DFT results

r²SCAN predicts that D022 Al3Hf in I4/mmm, no. 139 (D0₂₂ phase) (remark: not checked against measurements) has a ballistic conductance per area (across the (001) plane) of 0.470 ×10¹⁵ S/m², a ballistic conductance per area (across the (100) plane) of 0.520 ×10¹⁵ S/m², a ballistic conductance per area (across the (110) plane) of 0.464 ×10¹⁵ S/m², a ballistic conductance per area (across the (101) plane) of 0.514 ×10¹⁵ S/m², a ballistic conductance per area (across the (111) plane) of 0.473 ×10¹⁵ S/m² and a ballistic conductance per area (mean over all planes) of 0.493 ×10¹⁵ S/m².